First-principles data

* Mg₆Ir (Cmcm), neutral missing iridium atom (v_Ir), 42 atoms per supercell: r2SCAN average DOS within approximately ±0.4 eV of the Fermi level 0.409 states/eV per atom
* Ca₂Cu₃ZnGa₄ (P-4m2): optB88-vdW average DOS within approximately ±0.4 eV of the Fermi level 0.409 states/eV per atom
* Ca₅LaAg₄Ga₂ (I4mm), dopants far apart: PBEsol average DOS within approximately ±0.4 eV of the Fermi level 0.661 states/eV per atom
* Ag7In2Ga2Sn (Cmmm), Pt substituting for Ag (next to 8 Ag and 4 Sn), 1 in 14: PBEsol average DOS within approximately ±0.4 eV of the Fermi level 0.311 states/eV per atom